First-principles data

Ga3SeS2 (C2/m) by PBE+D3(BJ) => mean spacing of the layers 7.796 Å
Cd4SeTe3 (Cm), (010) face, 4.6 Å film by r2SCAN+D3(BJ) => electron affinity 3.37 eV